DFT results

We ran DFT-r2SCAN on NiAl (Pm3̄m) (under equibiaxial tensile strain in the (110) plane, relaxed along the normal) and found that its mean in-plane true stress (at 12% biaxial strain) is 20.6 GPa, its mean in-plane true stress (at 13% biaxial strain) is 20.5 GPa and its mean in-plane true stress (at 14% biaxial strain) is 19.8 GPa.